Computed values

Crystal & System & Method & Remark & Result \\
\hline
Ge(001)-(2×1), bare except at the reaction site & reaction CH3* + H* → CH4(g) (recombinative desorption) at facing atoms of two dimer rows (Ge-CH3 and Sn-H), in-plane supercell area 2.56 nm² & rev-vdW-DF2//r2SCAN+rVV10 & not checked against measurements & reaction energy (to the separated products) -0.14 eV; reaction energy (to the adsorbed products, before desorption) -0.19 eV; desorption energy of the gaseous product 0.05 eV \\
the reaction Co(CH2CHCH2)* → Co(CH2CHCH)* + H* on Co/Si-terminated CoSi2(110) & - & r2SCAN+rVV10//rev-vdW-DF2 & this method puts whole depositions too far uphill & reaction energy (each species adsorbed separately) -0.01 eV \\
surface-bound SiH3N(C(CH3)(NCH(CH3)2))(CH(CH3)2) splitting into surface-bound iPr-amd and SiH3 on NiSi(010) with Ni/Si termination (axes b < a < c) & iPr-amd: N,N'-diisopropylacetamidinate & optB88-vdW//rev-vdW-DF2 & not checked against measurements; a lower, chelated state may have been missed; a pose with a barely broken bond is lower & reaction energy (each species adsorbed separately) -0.67 eV \\
SiCl2OCH3* → SiClOCH3* + Cl* on Si-terminated HfSi(210) (b < c < a) & - & r2SCAN+rVV10//rev-vdW-DF2 & not checked against measurements & reaction energy (each species adsorbed separately) -0.10 eV \\
Si(110) surface with each topmost Si atom bonded to one H atom & etch step (*Si)(*SiH)SiI2 + I2(g) → (*Si)SiI3 + *SiHI (I2 breaking the Si-Si chain bond; once the site has reacted with 1 HI), A_cell = 1.25 nm² & HSE06-D3(BJ)//r2SCAN+rVV10 & not checked against measurements; other bonds change too & reaction energy (from the separated reactants to the product) -2.64 eV \\
the reaction Al(CH3)2* + RuCl2(CO)3* → Al(CH3)2Cl* + RuCl(CO)3* on Al/Ru-terminated RuAl(110) & - & RPBE//rev-vdW-DF2 & this method puts whole depositions too far uphill & reaction energy (each species adsorbed separately) -0.49 eV \\
amorphous Zn2SiO4 & reaction Si-O + HCl → Si-Cl + H-O of one molecule with one Si-O bond, at one 1.65 Å bond picked as typical, with the attacked Si bonded to 4 O, and the leaving O to 1 Si and 2 Zn at angles of 117° and 134° to the bond & PBE0-D3(BJ) on r2SCAN+rVV10 geometries & the same calculation in r2SCAN+rVV10 missed its lab check on reaction energies; a learned potential made the glass; other bonds change too; the search is unsure in glasses with a metal; the molecule splits at another bond first; the attacked bond doesn't fully break & reaction energy (from the free gas and the empty glass, negative if favourable) 2.20 eV \\
reaction of adsorbed cyclo[CCH(O)CH2CH2CCHCHCH2] with adsorbed O to adsorbed cyclo[CCH(O)CH2CH2CCHCHCH] and OH on Rh(100) & - & optB88-vdW//rev-vdW-DF2 & not checked against measurements & reaction energy (each species adsorbed separately) -0.32 eV \\
a-La2Si2O7 & reaction La-O + NH3 → La-NH2 + H-O of one molecule with one La-O bond, at a representative 2.68 Å La–O bond, with the attacked La coordinated by 7 O, and the leaving O by 1 Si and 3 La at 88°, 102° and 105° to that bond & r2SCAN+rVV10 & this method missed its lab check on reaction energies; a learned potential made the glass; other bonds change too; the search is unsure in glasses with a metal; includes a lasting rearrangement of the glass & reaction energy (from the free gas and the empty glass, negative if favourable) 1.27 eV \\
reaction Al(acac)(CH3)2* → Al(CH3)2* + acac* on Al/Cu-terminated θ-CuAl2(101) & acac: acetylacetonate & r2SCAN+rVV10//rev-vdW-DF2 & this method puts whole depositions too far uphill & reaction energy (each species adsorbed separately) 0.38 eV \\
otherwise clean InP(110) & reaction CH3* + H* → CH4(g) (recombinative desorption) at two bonded surface atoms (In-CH3 and P-H), 1.47 nm² cell & ωB97M-V//r2SCAN+rVV10 & not checked against measurements & reaction energy (to the separated products) -0.01 eV; reaction energy (to the adsorbed products, before desorption) -0.26 eV; desorption energy of the gaseous product 0.25 eV \\
the reaction CH3NCCH2* → CH3N* + CH2C* on Al-terminated Ni2Al3(10-11) & - & r2SCAN+rVV10//rev-vdW-DF2 & not checked against measurements & reaction energy (each species adsorbed separately) -0.70 eV \\
reaction SiCl4* → SiCl3* + Cl* on Si-terminated NiSi2(111) precovered with 3.5 CH3 per nm² & slab cell with a surface area of 1.15 nm² & RPBE//rev-vdW-DF2 & not checked against measurements & reaction energy (each species adsorbed separately) -0.40 eV \\
NiN* dissociation to Ni* and N* on the Al-terminated NiAl(100) surface & - & RPBE//rev-vdW-DF2 & this method puts whole depositions too far uphill & reaction energy (each species adsorbed separately) -0.91 eV \\
reaction Zr(CH3NCH2)(N(CH3)2)2(Cp)* → Zr(N(CH3)2)2(Cp)* + CH3NCH2* on Al-terminated D023-ZrAl3(110) & - & rev-vdW-DF2 & this method puts whole depositions too far uphill & reaction energy (each species adsorbed separately) -0.54 eV \\
MoF6* + SiI3* → MoF5* + SiFI3* over the Mo/Si-terminated (110) surface of the tetragonal polymorph of MoSi2 & - & rev-vdW-DF2 & this method puts whole depositions too far uphill & reaction energy (each species adsorbed separately) -2.09 eV \\